DFT (PBEsol) gives the band of the skeletal bend at N bonded to two C and Hf (mixed with the skeletal bend at Hf bonded to three N and two O; bend of OH bonded to Hf and Si; the 3rd highest in wavenumber of 3 such; one mode per cell) at the reacting site after the step O-H* + Hf(NEt2)4 → O-Hf(NEt2)3* + HNEt2 on α-cristobalite SiO2(101) with 4.9 single silanols per nm² (1.6 nm² cell) (remark: not checked against measurements; the product may have lower forms) an infrared band strength per cell for out-of-plane polarisation of 0.0 km/mol.